First-principles data

Ti$_{3}$W$_{5}$ [Pm]
functional: r2SCAN meta-GGA
mean distance between the Ti site and its first-shell neighbors: 2.910 Å